Calculated properties

With transition-state theory on r2SCAN+rVV10, we obtain for one Mg adatom at the A step of Cu(111), the step with a square microfacet (remark: this method missed its lab check on barriers; the prefactor is assumed, and may be tenfold off) a rate constant k(25 °C) per path for descent of the step by the exchange mechanism of 380 s⁻¹, a rate constant k(100 °C) per path for descent of the step by the exchange mechanism of 34000 s⁻¹, a rate constant k(250 °C) per path for descent of the step by the exchange mechanism of 5.7e+06 s⁻¹ and a rate constant k(400 °C) per path for descent of the step by the exchange mechanism of 9.8e+07 s⁻¹.